First-principles data

Calculations on the (100) surface plane of LaRh2As2 (P4/nmm) (d_slab = 4.3 Å) with DFT (PBE) yield a work function of 4.0 eV.
With DFT (PBEsol), we obtain for a 2D form of tin selenide (SnSe) a unit-cell parameter a of 4.234 Å, a cell length b of 4.254 Å, a nearest-neighbor distance averaged over all atoms of 2.692 Å, a z_max − z_min of the atomic positions of 2.707 Å and a mean separation ⟨d⟩ between tin and its 5 closest neighbors of 2.940 Å.
Calculations on NiCu (Pm-3m) with DFT (PBEsol) yield a net spin moment of 0.1 Bohr magnetons per atom.
With SevenNet-l3i5 (machine-learned potential), we obtain for RhCo4Ni2 (R3m) a bulk modulus B0 of 217 GPa.
With r2SCAN meta-GGA, we obtain for the (10-10) surface plane of rubidium hexafluorostannate (Rb2SnF6) (P-3m1) (d_slab = 10.7 Å) (remark: doubtful: it includes the strain energy of another functional's geometry) a surface energy of 0.2 J/m2.
With DFT (PBEsol), we obtain for the (100) surface plane of IrSbTe (Pca21) (d_slab = 12.8 Å) a calculated VBM–CBM gap of 0.2 eV.
Calculations on Hf substituting for Sc (site 1 of 3) in Sc5AlN6 (C2/m) (1 in 15) with vdW-DF (remark: doubtful: it includes the strain energy of another functional's geometry) yield a substitution energy of 0.0 eV.
Calculations on the (110) surface plane of chalcopyrite zinc germanium phosphide (d_slab = 7.8 Å) with PET-OMat-S (machine-learned potential) yield a surface energy of 0.7 J/m2.
With DFT (PBEsol), we obtain for TaSiC2 (P63mc) (remark: without LO-TO splitting) an ω_max(Γ) of 731 cm^-1.
Calculations on AuGaTe2 (P3m1) with PBE+D3(BJ) (remark: doubtful: it includes the strain energy of another functional's geometry) yield a heat of formation of -0.1 eV per atom.
Calculations on the (11-20) surface plane of hexagonal lanthanum oxide (P-3m1) (d_slab = 3.9 Å) with DFT (PBEsol) yield a calculated VBM–CBM gap of 2.8 eV. Experiment gives bulk La2O3 (P-3m1) a band gap of 6.0 eV (indirect, approximate).
Calculations on Ni6TlAlN2 (P4/mmm) with PET-OMat-S (machine-learned potential) yield a stiffness matrix element C44 of 32.59 GPa.